First-principles data

formula	system	method	remark	O 1s XPS binding energy shift (initial-state approximation) referenced to the mean of all O sites in the defect-free film [eV]	O 1s binding energy shift in the initial-state approximation, relative to the same atom without the defect [eV]
amorphous InGaZnO4 of low density (5.24 g/cm³)	O atom (bonded to 2 In, 1 Ga and 1 Zn; 2.70 Å from the defect) at interstitial H (charge -1; as a hydroxyl; nearest metals Ga at 2.4 Å, Zn at 2.5 Å, Zn at 2.5 Å, In at 2.6 Å and In at 3.1 Å)	r²SCAN	not checked against measurements; a learned potential made the glass; metals trap two of the electrons, and in HSE06 such forms are almost never as stable as charge +1; includes a lasting rearrangement of the glass; without the cell's charged background, about 0.2 eV higher per unit of positive charge; with the core hole its sign may differ	0.06	-0.70